First-principles data

- YCuMg3S5 in Cmcm: DFT-r2SCAN density ρ 3.51 g/cm3, ΔE vs. competing phases 41 meV per atom, atomization energy per atom 4.40 eV per atom
- Pd8Be in Fm-3m: DFT-r2SCAN density ρ 10.92 g/cm3, atomization energy per atom 4.10 eV per atom, DOS at E_F 1.429 per eV per atom
- Ba3RuO6 in P21/c: r2SCAN+rVV10 density ρ 6.15 g/cm3, ΔE vs. competing phases 65 meV per atom, atomization energy per atom 5.37 eV per atom
- Ag2ZnSiTe4 in I-4: DFT-r2SCAN density ρ 5.69 g/cm3, ΔE vs. competing phases -7 meV per atom, atomization energy per atom 2.85 eV per atom
- Ni2GaSn in P21: r2SCAN+rVV10 density ρ 9.12 g/cm3, ΔE vs. competing phases 144 meV per atom, atomization energy per atom 4.27 eV per atom, DOS at E_F 0.43 per eV per atom
- CuZn2Al in R3m, no spin: DFT-r2SCAN density ρ 6.10 g/cm3, atomization energy per atom 2.64 eV per atom, DOS at E_F 0.27 per eV per atom
- La3Cu3Bi4 in I-43d: r2SCAN+rVV10 density ρ 9.52 g/cm3, ΔE vs. competing phases 9 meV per atom, atomization energy per atom 4.29 eV per atom
- Mn5Si2 in P41212: DFT-r2SCAN density ρ 6.14 g/cm3, ΔE vs. competing phases 74 meV per atom, atomization energy per atom 3.88 eV per atom, DOS at E_F 0.62 per eV per atom; vs measured: density 6.353 g/cm³ (low-temperature, Mn5Si2 type)